| formula | system | functional | E_HOMO − E_vac (atom side) [eV] | ε_LUMO relative to E_vac on the atom's side [eV] |
|---|---|---|---|---|
| one Pt atom adsorbed on 6% biaxially tensile-strained free-standing pristine monolayer 1H-MoS2 | landing site, 81 atoms in the sheet supercell | r²SCAN+rVV10 | -5.61 | -5.13 |
| single Re atom on suspended single-layer 1H-MoSe2 with one V_Se in the top face | landing site when arriving from above, periodic 80-atom sheet | r²SCAN+rVV10 | -5.27 | -3.95 |